Calculated properties

Pt (Fm-3m) by PBEsol => bulk modulus 288 GPa [observed: bulk modulus 278.3 GPa (fcc)]